Simulation summary

crystal, system, method, remark, result
Hf0.5Zr0.5O2/SiO2 on Si(001), O atom (bonded to 3 Zr at 2.02 to 2.45 Å and 1 Hf at 2.22 Å; 2.3 Å from the defect's centre; 2.7 Å into the amorphous Hf0.5Zr0.5O2 from the SiO2/Hf0.5Zr0.5O2 interface nearest the channel's lower face) at an O vacancy (charge +2; 0.9 Å into the amorphous Hf0.5Zr0.5O2 from the SiO2/Hf0.5Zr0.5O2 interface nearest the channel's lower face) in a stack, r2SCAN ΔSCF on HSE06 geometries, "atoms' shifts narrowly missed their lab check; one small model of the interface; includes a wider rearrangement of the stack; atoms move off their sites; without the defect, a final state kept from drawing electrons into an empty level; a final state kept from drawing electrons into an empty level", O 1s chemical shift relative to the same atom in the absence of the defect 0.30 eV
adsorbate-free Rh (111) facet, "C atom (in CH3; bonded to 3 H, and to 3 Rh of the surface) of the adsorbed product of the step NMe2* → NMe* + CH3* (earlier: NMe2 is adsorbed alone), surface coverage 1.01 nm⁻²", RPBE ΔSCF on r2SCAN+rVV10 geometries, "its lab check passed, but had no case like this; the product may have lower forms", "C 1s binding energy (referenced to the Fermi level, calibrated to one measured line) 284.12 eV"